| Formula | Symmetry | Method | Remark | Result |
|---|---|---|---|---|
| K2(HF)4(HF2)F | P21/c | r²SCAN | - | band gap pressure coefficient 177 meV/GPa; theoretical V(dE_g/dV) -3.60 eV; theoretical hydrostatic deformation potential of the lowest direct gap (dE/d ln V) -3.65 eV; modulus of hydrostatic compression 20.4 GPa |
| Gd2IrO6 | P212121 | r²SCAN | - | band gap pressure coefficient -3.7 meV/GPa; theoretical V(dE_g/dV) 0.51 eV; theoretical hydrostatic deformation potential of the lowest direct gap (dE/d ln V) 0.73 eV; relative change in magnetic moment per unit volumetric strain, (dM/M)/(dV/V) 0.05; modulus of hydrostatic compression 139 GPa |
| MnSb2O6Te | C2/c, #15 | r2SCAN+U | - | band gap pressure coefficient -28.9 meV/GPa; theoretical V(dE_g/dV) 1.25 eV; theoretical hydrostatic deformation potential of the lowest direct gap (dE/d ln V) 1.19 eV; relative change in magnetic moment per unit volumetric strain, (dM/M)/(dV/V) 0.03; modulus of hydrostatic compression 43.3 GPa |
| Pr3Au3Sb4 | I-43d | r2SCAN+rVV10 | 4f levels left out | band gap pressure coefficient -3.0 meV/GPa; theoretical V(dE_g/dV) 0.26 eV; theoretical hydrostatic deformation potential of the lowest direct gap (dE/d ln V) -1.43 eV; modulus of hydrostatic compression 85.4 GPa |
| La7YAl8O24 | Pm-3m, #221 | r²SCAN | - | band gap pressure coefficient 9.7 meV/GPa; theoretical V(dE_g/dV) -2.07 eV; modulus of hydrostatic compression 213 GPa |
| YMgScS4 | Imma | r²SCAN | - | band gap pressure coefficient -19.5 meV/GPa; theoretical V(dE_g/dV) 1.37 eV; theoretical hydrostatic deformation potential of the lowest direct gap (dE/d ln V) 1.37 eV; modulus of hydrostatic compression 70.2 GPa |
| Mg4B6O12Se | I-43m, #217 | r²SCAN | - | band gap pressure coefficient 47.8 meV/GPa; theoretical V(dE_g/dV) -8.33 eV; theoretical hydrostatic deformation potential of the lowest direct gap (dE/d ln V) -8.33 eV; modulus of hydrostatic compression 174 GPa |
| C4H6FO6Tb | C2/m, #12 | r2SCAN+rVV10 | 4f levels left out | band gap pressure coefficient -96.0 meV/GPa; theoretical V(dE_g/dV) 2.64 eV; theoretical hydrostatic deformation potential of the lowest direct gap (dE/d ln V) 1.18 eV; modulus of hydrostatic compression 27.5 GPa |